Calculated properties

Te4As3PI4 (P3m1)
functional: DFT (LDA)
enthalpy of formation: -0.29 eV per atom